Task: estimate the RPA+rSE@PBEsol//r2SCAN+rVV10 result for AlCl₃ on hydroxylated h-La₂O₃(0001) (10.0 OH/nm²) (molecular adsorption, coverage 0.83 nm⁻²) (remark: not checked against measurements; partly dissociated, with a bond stretched by over 18%; one of several forms of this termination; counts from the monomer, though the vapour can be largely dimers; the surface is metastable, as it has a lower form; a bond of the surface opens).
Answer: adsorption energy, negative when adsorption is favourable -3.91 eV